Computed values

Calculations on AuSbTe (Pc) with r2SCAN+D4 yield a formation energy of -0.07 eV per atom.